HSE06 hybrid DFT predicts that an O vacancy with 2 N in place of 2 O beside it near the interface of Al2O3 on cation-terminated In0.5Ga0.5As(001) (0.1 Å into the In0.5Ga0.5As from interface 1, the upper cation-terminated (001) face of In0.5Ga0.5As against Al2O3) (remark: one site in one model; shallow levels aren't counted) has a stable charge from the valence band maximum to the conduction band minimum of In0.5Ga0.5As of 0.00 e.
HSE06 hybrid DFT gives a defect pair of Mg replacing Si and Mg replacing Si in α-quartz SiO2 (No. 154) (in its lowest form at each charge) (remark: not checked against measurements) an Ω_rel for q = -2 with EF at the valence-band maximum of 27.8 Å³, a V_rel (q = -2, EF = CBM) of -5.9 Å³, a ∂E^f/∂ε_biax, (001) plane, tensile ε > 0, q = -2, EF = VBM of -58 meV/%, a minimum ∂E_form/∂ε over orientations, uniaxial tension along [100] with lateral relaxation, charge state -2, Fermi level at Ev of -67 meV/% and a formation energy change per unit tensile strain under [100] uniaxial stress, highest value over orientations, q = -2, EF at the valence band maximum of 35 meV/%.
r2SCAN ΔSCF predicts that Si on Zr's site next to Ta on Zr's site in monoclinic ZrO2 (P21/c) (charge +1, atom: O with 1 Si at 1.69 Å and 3 Zr at 2.41 to 2.84 Å, 1.7 Å from the defect) (remark: such values missed their lab check) has an O 1s BE shift referenced to the same crystallographic site in the pristine host of 0.58 eV, an O 1s core-level shift with respect to the site-averaged pristine bulk value of 0.81 eV, an initial-state component of the oxygen 1s XPS chemical shift, referenced to the same crystallographic site in the defect-free host of 0.32 eV and a final-state contribution to the O 1s core-level shift relative to the same site in the perfect crystal of 0.26 eV.
r2SCAN meta-GGA gives cleavage through a sheet of Mg on Ir sites in the (111) plane of Ir (Fm-3m) (3.91 Mg per nm² or 1 per 4 primitive cells of the plane, neutral cell, cut between atomic planes 2.22 Å apart) (remark: this method missed its lab check) a change in relaxed work of separation per Mg atom (bulk-to-surface segregation energy, negative if embrittling) of -0.27 eV and a change in relaxed work of separation ΔW_sep/W_sep,0 relative to the pure crystal of -3.4 %.
LAK on r2SCAN geometries predicts that an O atom (neighbours Zn at 2.05 Å (which has 4 O), In at 2.08 Å (5 O), In at 2.13 Å (5 O), Zn at 2.21 Å (4 O); 2.48 Å from the defect) at an O vacancy (charge +2; the missing O was bonded to 2 In and 1 Zn; nearest metals Zn at 2.2 Å, In at 2.3 Å, In at 2.4 Å, Zn at 2.7 Å and In at 3.0 Å) in amorphous In-Ga-Zn-O (In:Ga:Zn = 3:1:2) (remark: such values missed their lab check; a learned potential made the glass; includes a lasting rearrangement of the glass) has a ¹⁷O NMR quadrupolar coupling parameter C_Q of -2.36 MHz and an EFG asymmetry parameter η of 0.56.
HSE06 hybrid DFT gives B replacing Si in 4H-SiC (on the 2b site with 4 C neighbours at a mean 1.89 Å) (remark: not checked against measurements) a full width at half maximum of the emission band at 300 K for electron capture at charge 0 of 0.64 eV.
rev-vdW-DF2 predicts that SiH2I2* on Ni/Si-terminated NiSi(111) bearing 1.9 pre-adsorbed N,N′-dimethylacetamidinate (Me-amd) ligands per nm² (1.54 nm² cell, Me-amd: N,N'-dimethylacetamidinate) (remark: a pose with a barely broken bond is lower; an adsorbed state may be short-lived; it may split as it lands; the search may have missed a lower arrangement of the layer) has a net charge of the adsorbed species by Bader analysis of -0.06 e, a change in work function due to adsorption of 0.18 eV and a highest harmonic vibrational frequency of the adsorbate of 2263 cm⁻¹.
ωB97M(2) with measured sublimation enthalpies and rev-vdW-DF2's formation energy of the solid predicts that the reaction 2 Ni(dmap)2(g) + 13 AlH(CH3)2(g) → Ni2Al3(s) + 4 Al(dmap)(CH3)2(g) + 6 Al(CH3)3(g) + 13/2 H2(g) (dmap: 1-dimethylamino-2-propoxide) (remark: the same calculation in ωB97M-V missed its lab check) has a ΔH_rxn(298 K) of -15.52 eV.
r2SCAN molecular dynamics predicts that the recoil ejection of Cu from the surface of clean Cu(111) + 1.5 H/nm² (kick along the outward normal to the Cu atom, which has 9 Cu-Cu and 1 Cu-H bonds to the surface and lies 0.96 Å below the highest atom, 0.66 nm² cell at 0 K, one trajectory after a recoil of 4.851 eV, the departing fragment being the kicked atoms with any ligands that hung on them, less any that have broken away) has an out-of-plane kinetic energy of the departing fragment at 13.99 fs of 4.52 eV, an out-of-plane kinetic energy of the departing fragment at 27.19 fs of 3.99 eV, an out-of-plane kinetic energy of the departing fragment at 42.59 fs of 3.21 eV, an out-of-plane kinetic energy of the departing fragment at 60.19 fs of 2.31 eV, an out-of-plane kinetic energy of the departing fragment at 82.19 fs of 1.40 eV and an out-of-plane kinetic energy of the departing fragment at 108.59 fs of 0.80 eV.
r2SCAN+rVV10 gives ZrN(100) from a bare start, with 2.4 N per nm² substituted, each by 3 Cl (0.84 nm² cell) (remark: from a provisional projection) a Cl-Zr ICOHP (avg.), added Cl attached to 4 Zr of -1.76 eV and a mean Cl-Zr bond order (ICOBI) for added Cl bonded to 4 Zr of 0.27.
B3LYP-D4/C-PCM gives TS1 for In–As cleavage by HF in the InAs cluster model In(OH)2(H2O)-AsH2 in aqueous solution (6 further explicit waters, etchant at 1 mol/L, a path on which the metal first binds the new group; at this point: H transfer) a distance between the central In and the leaving As of 2.605 Å and a magnitude of the imaginary vibrational frequency of 467 cm⁻¹.
r2SCAN meta-GGA gives interstitial O near the interface of amorphous Al2O3 on amorphous InGaZnO4 (1.5 Å into the amorphous InGaZnO4 from interface 2, bonded to 1 In + 2 O at charge +2, bonded to 1 Al + 1 Ga + 1 In + 1 Zn at charge -2, Fermi level at the VBM of amorphous InGaZnO4, against O2 molecules) (remark: one site in one model; its depth differs with its charge; not checked against measurements) an E^f (q = -1) of 1.62 eV.
HSE06 hybrid DFT gives La on Zr's site next to W on Hf's site in HfZrO4 (Pc) (polar orthorhombic phase, Hf and Zr in alternate (001) planes, charge -3, spin 1, about C1 symmetry, nucleus: W with 6 O at 2.07 to 2.29 Å and 1 Zr at 2.85 Å, part of the defect and with the most spin) (remark: transition-metal guests' couplings missed their lab check; the orbital term is left out, and may be large; the isotropic part lacks core polarization; in a test radical the isotropic part was over 25% off the all-electron value) a ¹⁸³W anisotropic HFCC (A∥ − A_iso)/2 of -3.82 MHz.
transition-state theory on RPBE with PBEsol's prefactor predicts that an Ag adatom on Rh(110) (remark: the same calculation in r2SCAN+rVV10 missed its lab check on barriers) has a surface-diffusion hop rate per path, lowest-barrier direction, 25 °C of 2.3e+06 s⁻¹, a surface-diffusion hop rate per path, lowest-barrier direction, 100 °C of 3.5e+07 s⁻¹, a surface-diffusion hop rate per path, lowest-barrier direction, 250 °C of 8e+08 s⁻¹ and a surface-diffusion hop rate per path, lowest-barrier direction, 400 °C of 4.5e+09 s⁻¹.
HSE06 hybrid DFT gives interstitial W in rutile MgF2 (P42/mnm) (with the pure elements as reservoirs) (remark: a lower state may be missing; an unsure finite-size correction; a hybrid suits this metal reservoir poorly; not checked against measurements) a formation energy E_f of the defect with charge +5 for a Fermi level at the top of the valence band of -11.13 eV.
optB88-vdW//rev-vdW-DF2 predicts that *N2H4 → *NH2NH + *H on PF3*-precovered Ru(0001), 2.9 PF3* nm⁻² (1.02 nm² cell) (remark: the same calculation in rev-vdW-DF2 missed its lab check on clean surfaces' barriers; any barrier to entering the layer is left out) has a transition-state level on the energy profile, with the gas-phase reactant as zero of -0.96 eV.
r2SCAN + transition-state theory predicts that interstitial H in amorphous In-Ga-Sn-Zn oxide (In:Ga:Sn:Zn = 2:1:1:2) (mean over sites) (remark: a learned potential made the glass; not checked against measurements) has a log10 of the proton hop rate (s⁻¹) to another O, lowest-barrier hop, charge state +1, 100 °C of 4.7, a log10 of the proton hop rate (s⁻¹) to another O, lowest-barrier hop, charge state +1, 250 °C of 7.1 and a log10 of the proton hop rate (s⁻¹) to another O, lowest-barrier hop, charge state +1, 400 °C of 8.5.
PW6B95-D3(BJ)//ωB97X-D3(BJ) predicts that the gas-phase oxidative addition TaHCp2 + SiH4 → TaH2(SiH3)Cp2 (remark: the same calculation in ωB97M-V missed its lab check on transition metals' reaction enthalpies; strong spin-orbit coupling is left out) has a H(products) − H(reactants) at 298 K of -155.9 kJ mol⁻¹.
RPBE//rev-vdW-DF2 gives the reaction OH* → H* + O* on Al/Rh-terminated RhAl(110) precovered with 5.9 Al(CH3) per nm² (1.01 nm² cell) (remark: the layer rearranges into a higher form than its reference, and a lower one may exist; only an estimate, as no saddle converged) a transition-state energy relative to that on the clean surface, both referenced to the gas phase of 1.12 eV.
r2SCAN meta-GGA gives an In atom (bonded to 5 O; 3.80 Å from the defect) at interstitial H (charge -1; as H on metal; nearest metals In at 1.8 Å, Zn at 2.5 Å, Ga at 2.9 Å, In at 3.1 Å and Ga at 3.1 Å) in amorphous InGaZnO4 cooled from the melt at 3 K/ps (remark: such values missed their lab check, which had only other elements; a learned potential made the glass; usually not the lowest form at this charge; includes a lasting rearrangement of the glass) a ¹¹⁵In quadrupole coupling C_Q (eQV_zz/h) of -223 MHz and an EFG asymmetry parameter η of 0.76.
RPBE ΔSCF on r2SCAN+rVV10 geometries predicts that a Cl atom (bonded to Hf, and to Pd of the surface; one of 3 alike) of intact adsorbed HfCl4 on bare Pd(111) (coverage 0.95 per nm²) (remark: its lab check passed, but had no case like this) has a Cl 2p3/2 binding energy (referenced to the Fermi level, calibrated to one measured line) of 198.30 eV.
HSE06//r2SCAN+rVV10 predicts that the removal of one surface atom as GeCl2(g) on Cl adsorbed on clean Ge(100)-p(2×2) with tilted dimers, 9.4 atoms/nm² (1.28 nm² cell) (remark: not checked against measurements; a rebuilt layer, which a real surface needn't reach; an upper bound) has a lowest-energy removal cost among the sites examined, any ligands taken off the surface of 0.32 eV.
r2SCAN meta-GGA gives lateral Zr diffusion within the coincidence-lattice interface of Ir(111) on Ti-terminated TiN(111) (matched at 16:13 surface cells, rotated by 13.9°, TiN strained by 0.8% and 0.8%) (remark: this method missed its lab check; an idealized interface) an energy of substitutional Zr above the most favourable Zr configuration there of 0.00 eV.
optB86b-vdW predicts that a bilayer of GaSe-type GaInSe2 (Se-In-Ga-Se from the bottom) on GaSe-type GaInSe2 (Se-Ga-In-Se from the bottom) in AbbA CbbC stacking (sites lettered from the bottom, anions in capitals) (remark: not checked against measurements; sensitive to the choice of valence shells) has an energy referenced to the AbbA BaaB stacking configuration of -0.86 meV per unit cell and an interlayer distance between facing atomic planes of 3.061 Å.